First-principles data

r2SCAN+SOC gives C3Hf2Zr (space group I4/mmm) a density of states within about 0.2 eV of the Fermi level of 0.120 states/eV per atom.

r²SCAN gives the Cu2OTi3 (001) surface (space group P4132) (d_slab = 8.3 Å) a density of states within about 0.2 eV of the Fermi level of 0.941 states/eV per atom.

LDA predicts that the (001) surface of NiSeS (space group P213) (5.7 Å film) has a density of states within about 0.2 eV of the Fermi level of 0.408 states/eV per atom.

HSE06 predicts that a (110) film of AuGaZn2 (roughly 7 angstroms thick) has a density of states within about 0.2 eV of the Fermi level of 0.228 states/eV per atom.

HSE06 gives the CuLaNiY (010) surface (space group Amm2) (d_slab = 3.8 Å) a density of states within about 0.2 eV of the Fermi level of 0.712 states/eV per atom.

SG4 gives CaCuMg (space group P4/nmm) a density of states within about 0.2 eV of the Fermi level of 0.607 states/eV per atom.

r²SCAN predicts that the C4MoTaZr2 (11-20) surface (space group R3m) (d_slab = 4.8 Å) has a density of states within about 0.2 eV of the Fermi level of 0.340 states/eV per atom.

TM predicts that a (010) film of Ir2Pt (~12 Å thick, outermost Ir replaced by Cu) has a density of states within about 0.2 eV of the Fermi level of 1.285 states/eV per atom.

PBEsol predicts that the (110) surface of Ru2RhAl3 (space group P4/mmm) (6.3 Å film) has a density of states within about 0.2 eV of the Fermi level of 0.872 states/eV per atom.

optB86b-vdW gives the Bi2Pd5Sr (001) surface (space group Immm) (d_slab = 5.7 Å) a density of states within about 0.2 eV of the Fermi level of 0.893 states/eV per atom.

WC gives the (001) surface of In2BiTe (space group Cmcm) (9.2 Å film) a density of states within about 0.2 eV of the Fermi level of 0.360 states/eV per atom.

rMS-RPBEl gives CoPd2 (space group Immm) a density of states within about 0.2 eV of the Fermi level of 0.603 states/eV per atom, a mean Fermi velocity of 4.905 10⁵ m/s, a spin polarisation near the Fermi level of -50.50 % and a largest spin moment on one atom of 2.201 μB.

HSE06 predicts that the (110) surface of Gd2AgZn (space group P4/mmm) (5.1 Å film) has a density of states within about 0.2 eV of the Fermi level of 0.686 states/eV per atom, a spin polarisation near the Fermi level of 38.79 % and a largest spin moment on one atom of 7.461 μB.

BEEF-vdW predicts that a sheet of Fe2NiTe2 (space group Ibam) (1 layer) has a density of states within about 0.2 eV of the Fermi level of 0.941 states/eV per atom, a spin polarisation near the Fermi level of -25.08 % and a largest spin moment on one atom of 2.681 μB.

r²SCAN predicts that the Nb6PdV (100) surface (space group I4/mmm) (d_slab = 11.4 Å) has a density of states within about 0.2 eV of the Fermi level of 1.033 states/eV per atom.

LDA gives the AgAl3Ti2 (010) surface (space group Cmmm) (d_slab = 12.4 Å) a density of states within about 0.2 eV of the Fermi level of 0.764 states/eV per atom.

rVV10 gives a sheet of Mo4Se10Ta (space group P1) (1L) a density of states within about 0.2 eV of the Fermi level of 0.469 states/eV per atom.

HISS predicts that the Ni3Si4 (001) surface (space group C2/m) (d_slab = 9.0 Å) has a density of states within about 0.2 eV of the Fermi level of 0.170 states/eV per atom.

HSE06 predicts that the GeIrMnRu (110) surface (space group F-43m) (d_slab = 6.3 Å) has a density of states within about 0.2 eV of the Fermi level of 0.424 states/eV per atom, a spin polarisation near the Fermi level of 9.94 % and a largest spin moment on one atom of 4.353 μB.

OFR2 predicts that the (110) surface of Y3Cu2Al (space group P4/mmm) (9.7 Å film) has a density of states within about 0.2 eV of the Fermi level of 0.867 states/eV per atom.

HSE06 gives In3MgSn2 (space group Cmmm) a density of states within about 0.2 eV of the Fermi level of 0.397 states/eV per atom.

HSEsol predicts that Rh2Y2Zn (space group C2/c) has a density of states within about 0.2 eV of the Fermi level of 0.407 states/eV per atom.

MS-B86bl gives AsAu3Mg4 (space group R-3m) a density of states within about 0.2 eV of the Fermi level of 0.287 states/eV per atom.

r²SCAN predicts that the Al2Cr2V3 (11-20) surface (space group R-3m) (d_slab = 10.5 Å) (remark: doubtful) has a density of states within about 0.2 eV of the Fermi level of 0.681 states/eV per atom, a spin polarisation near the Fermi level of 14.65 % and a largest spin moment on one atom of 3.189 μB.